Simulation summary

* Al4Ta2Y (space group #139): r²SCAN ε1 at 633 nm 6.6, imaginary part of the dielectric function at 633 nm 20
* Al5CuNi2Ti2 (space group #127): r²SCAN ε1 at 633 nm -5.9, imaginary part of the dielectric function at 633 nm 23
* LaRh2Zn4 (space group P42/mnm): r²SCAN ε1 at 633 nm -2.8, imaginary part of the dielectric function at 633 nm 20
* La2Co2Cl (space group P-6m2): r²SCAN ε1 at 633 nm 11, imaginary part of the dielectric function at 633 nm 16
* GaInSr (space group #12): r²SCAN ε1 at 633 nm 9.7, imaginary part of the dielectric function at 633 nm 29
* Bi2PtBa (space group #63): r2SCAN+rVV10 ε1 at 633 nm -0.07, imaginary part of the dielectric function at 633 nm 13
* ZnRh3Ti2 (space group #123): r²SCAN ε1 at 633 nm 10, imaginary part of the dielectric function at 633 nm 18
* In3ZnAu2Ca2 (space group #8): r²SCAN ε1 at 633 nm -2.9, imaginary part of the dielectric function at 633 nm 20
* Bi3Zn2Ba2 (space group #63): r2SCAN+rVV10 ε1 at 633 nm 6.7, imaginary part of the dielectric function at 633 nm 22
* Al4Mo2Gd (space group #139): r²SCAN ε1 at 633 nm 1.5, imaginary part of the dielectric function at 633 nm 17
* Nb2Ge (space group #139): r²SCAN ε1 at 633 nm -2.2, imaginary part of the dielectric function at 633 nm 22
* Rh5MoNb4 (space group #47): r²SCAN ε1 at 633 nm 1.8, imaginary part of the dielectric function at 633 nm 38
* Ag4YSr3 (space group #123): r²SCAN ε1 at 633 nm -0.12, imaginary part of the dielectric function at 633 nm 6.1
* Zn4Ni5Nb (space group #123): r²SCAN ε1 at 633 nm -8.5, imaginary part of the dielectric function at 633 nm 18
* Pt2PdSrSi2 (space group #164): r²SCAN ε1 at 633 nm -2.8, imaginary part of the dielectric function at 633 nm 9.5
* Au2Hf4CN (space group #164): r²SCAN ε1 at 633 nm -1.2, imaginary part of the dielectric function at 633 nm 15